r2SCAN with HSE06's shift run on a-Te-Sb-Ge-Se (23 at.% Sb, 14 at.% Ge and 7 at.% Se, balance Te) (remark: a learned potential made the glass; this method failed a lab check: Tauc gap, between like materials) finished: calculated E_g (Tauc) = 0.672 eV
r2SCAN with HSE06's shift run on amorphous silicon magnesium oxide (Si0.6Mg0.4O1.6) (remark: a learned potential made the glass) finished: calculated E_g (Tauc) = 6.09 eV, index of refraction (n) for 633 nm light = 1.565
r2SCAN with HSE06's shift run on amorphous Zr71Ta23Hf6 oxide (remark: a learned potential made the glass) finished: calculated E_g (Tauc) = 4.96 eV, index of refraction (n) for 633 nm light = 2.169
r2SCAN with HSE06's shift run on a-Te-Ge-Ga (30 at.% Ge and 25 at.% Ga, balance Te) (remark: a learned potential made the glass; this method failed a lab check: Tauc gap, between like materials) finished: calculated E_g (Tauc) = 0.736 eV
r2SCAN with HSE06's shift run on amorphous Ti-Zr-La-O (cation ratio Ti:Zr:La = 35:33:32) (remark: a learned potential made the glass) finished: calculated E_g (Tauc) = 4.67 eV, index of refraction (n) for 633 nm light = 2.170
r2SCAN with HSE06's shift run on a-Hf-La-O (cation ratio Hf:La = 87:13) (remark: a learned potential made the glass) finished: calculated E_g (Tauc) = 5.46 eV, index of refraction (n) for 633 nm light = 2.098
r2SCAN with HSE06's shift run on amorphous Al52Hf33Zr15 oxynitride with 25% N (remark: a learned potential made the glass) finished: calculated E_g (Tauc) = 4.19 eV, index of refraction (n) for 633 nm light = 2.068
r2SCAN with HSE06's shift run on amorphous Si38Ge30Te32 (remark: a learned potential made the glass; this method failed a lab check: Tauc gap, between like materials) finished: calculated E_g (Tauc) = 0.664 eV
r2SCAN with HSE06's shift run on amorphous Si42Ge21Se37 (remark: a learned potential made the glass; this method failed a lab check: Tauc gap, between like materials) finished: calculated E_g (Tauc) = 1.24 eV
r2SCAN with HSE06's shift run on amorphous gallium hafnium oxide (Ga0.5Hf0.5O1.75) (remark: a learned potential made the glass) finished: calculated E_g (Tauc) = 4.77 eV, index of refraction (n) for 633 nm light = 1.972
r2SCAN with HSE06's shift run on amorphous silicon yttrium aluminum oxide (Si0.38Y0.34Al0.28O1.69) (remark: a learned potential made the glass) finished: calculated E_g (Tauc) = 6.44 eV, index of refraction (n) for 633 nm light = 1.717
r2SCAN with HSE06's shift run on amorphous tantalum yttrium hafnium silicon oxide (Ta0.31Y0.3Hf0.2Si0.19O2.005) (remark: a learned potential made the glass) finished: calculated E_g (Tauc) = 5.12 eV, index of refraction (n) for 633 nm light = 1.946